First-principles data

| Formula | Space group | System | Method | Remark | Result | lab value |
|---|---|---|---|---|---|---|
| K2CuGa3Se6 | C2/c | on the r2SCAN+rVV10 structure | G0W0 from r²SCAN | - | calculated minimum direct band gap 2.72 eV | - |
| MnMo3Nb4 | P4/mmm, no. 123 | - | r2SCAN | With all its spins parallel, the crystal lies 31 meV per spin above this order in r2SCAN, which is far more than in the model. So its spins don't follow the model, and none of these values can be relied on | Néel temperature 866 K; magnetic transition temperature from mean-field theory (MFT) 1260 K; asymptotic Curie temperature 1150 K; energy width of the spin-wave spectrum 366 meV | - |
| La2CuAlS5 | Cmc21 | - | r²SCAN + SOC | - | relaxation-time-normalized electrical conductivity of the undoped crystal at 600 K 9.8e-06 ×10¹⁸ per Ω m s | - |
| O6PdRbTe | P312, no. 149 | - | HSE06 | - | calculated Eg 0.50 eV | - |
| diamond cubic Si | Fd-3m | In on Si's site next to Sn on Si's site | HSE06 | - | net spin moment at charge 0 1 Bohr magnetons; net spin moment at charge -1 0 Bohr magnetons | - |
| Au2CuSr8 | C2/m, no. 12 | Mössbauer signal from 197Au nuclei | r2SCAN | - | electric quadrupole splitting at the gold nucleus -1.10 mm/s; EFG tensor eigenvalue Vzz for Au -10.3 ×10²¹ V/m²; EFG asymmetry parameter η at the Au site 0.25 | - |
| Cr0.25Hf0.75O2 | P21/c, no. 14 | random solid solution | HSE06 | - | calculated Eg 2.49 eV | - |
| Cl9Hg2NiRb3 | P-3m1, no. 164 | - | r²SCAN+U+rVV10 | - | EFG tensor eigenvalue Vzz for Hg -0.56 ×10²¹ V/m²; EFG asymmetry parameter η at the Hg site 0.50; Hg NQCC (absolute value) 5.27 MHz; highest nuclear quadrupole resonance frequency of mercury 2.74 MHz; EFG asymmetry parameter η at the Ni site 0.88 | - |
| FO3SeY | P21/m, no. 11 | O_F | r²SCAN with HSE06 band edges | - | number of unpaired electrons per defect of charge +1 0.00; number of unpaired electrons per defect of charge 0 1; number of unpaired electrons per defect of charge -1 0.00 | - |
| PtSiSb | Pbca | - | r²SCAN + SOC | The undoped crystal's own electrons and holes change the coefficient by 10 μV/K or more up to 10¹⁸ per cm³ at 300 K, up to 10¹⁹ at 600 K and up to 10²⁰ at 900 K, and the second set's often at heavier doping and lower temperature too. Those values hang on the gap, and on giving electrons and holes the same relaxation time. HSE06 gives these bands a gap of 0.40 eV | undoped thermopower at 900 K with ∇T along c 170 μV K⁻¹ | - |
| tetragonal Ge3Ru2 | - | - | GW (G0W0 from r²SCAN) | - | calculated Eg 0.61 eV | band gap 0.34 eV (tetragonal high-temperature phase, high-temperature phase, gap derived from resistivity, resistivity vs temperature) |
| IrO6TeZn | P-31c, no. 163 | Mössbauer signal from 193Ir nuclei | r2SCAN | - | electric quadrupole splitting at the iridium nucleus -3.94 mm/s; EFG tensor eigenvalue Vzz for Ir -24.4 ×10²¹ V/m²; EFG asymmetry parameter η at the Ir site 0.54 | - |
| AlFO4Se | C2/c, no. 15 | - | r2SCAN | - | one-dimensional rms displacement of Al atoms at 298 K 0.071 angstrom; one-dimensional rms displacement of Se atoms at 298 K 0.065 angstrom; one-dimensional rms displacement of O atoms at 298 K 0.096 angstrom; one-dimensional rms displacement of F atoms at 298 K 0.086 angstrom | - |
| barium nitride hydride | R-3m, no. 166 | N_i, in the growth that favours it most | r²SCAN with HSE06 band edges | further charges may be stable | defect formation energy at the valence band maximum (q = +3) -1.28 eV; defect formation energy at the valence band maximum (q = +2) -1.01 eV; defect formation energy at the valence band maximum (q = +1) -0.54 eV; defect formation energy at the valence band maximum (q = 0) 0.49 eV; defect formation energy at the valence band maximum (q = -1) 1.50 eV | - |
| Y4Zr3O12 | P-1 | Hf on Y's site, site 2i at 0.39 0.7 0.87, in the growth that favours it most | r²SCAN with HSE06 band edges | further charges may be stable | defect formation energy with EF halfway between the VBM and CBM -1.26 eV | - |
| rhombohedral perovskite lanthanum aluminate | - | nearest-neighbor Mg_Al–H_i pair | PBE0 | a level of Mg_Al–H_i may be missing | (2+/+) charge transition level above the VBM 0.45 eV; (+/0) charge transition level above the VBM 0.57 eV; (0/2−) charge transition level above the VBM 4.85 eV | - |
| F6Mn3S2Si | C2, no. 5 | - | r²SCAN+U | - | 3d-projected electron count per Mn site in the occupied bands 5.2; manganese 3d band centre (filled states only, valence band top at zero) -3.08 eV; 3p-projected electron count per Si site in the occupied bands 0.6; silicon 3p band centre (filled states only, valence band top at zero) -7.68 eV; 3p-projected electron count per S site in the occupied bands 5.2; sulfur 3p band centre (filled states only, valence band top at zero) -1.94 eV | - |
| cubic Laves phase Co2Y | Fd-3m, no. 227 | - | r2SCAN | without LO-TO splitting | top zone-centre optical mode 248 cm^-1 | - |
| FeHfSb | P-62m, no. 189 | - | r²SCAN + SOC | - | magnetic anisotropy constant K 0.036 MJ/m³; magnetic anisotropy energy (MAE) 0.012 meV per magnetic atom | - |
| BiAlO3(11-20)/YTaO4(001) interface | - | - | r²SCAN+rVV10 | - | work of separation 1.59 J/m2; interface dipole potential -2.14 eV | - |
| BaCa3Sr3 | R-3, no. 148 | - | r2SCAN | - | Ba 5d projected DOS at the Fermi level (states/eV per Ba atom) 0.64; Sr 4d projected DOS at the Fermi level (states/eV per Sr atom) 0.35; Ca 3d projected DOS at the Fermi level (states/eV per Ca atom) 0.26 | - |
| H5MnRb3 | I4/mcm, no. 140 | - | r²SCAN + SOC | - | magnetic anisotropy constant K 0.0006 MJ/m³; magnetic anisotropy energy (MAE) 0.0007 meV per magnetic atom | - |
| CeGe2Pd2 | I4/mmm, no. 139 | - | r2SCAN | - | heat capacity at constant volume (50 K) 53.0 J/(mol K); heat capacity at constant volume (100 K) 93.0 J/(mol K); heat capacity at constant volume (200 K) 115.0 J/(mol K); heat capacity at constant volume (298 K) 120.0 J/(mol K); heat capacity at constant volume (600 K) 123.5 J/(mol K); heat capacity at constant volume (1000 K) 124.5 J/(mol K) | - |
| NiTeSe4 | C2/m | - | r²SCAN + SOC | - | magnetic anisotropy constant K 0.39 MJ/m³; magnetic anisotropy energy (MAE) 0.33 meV per magnetic atom | - |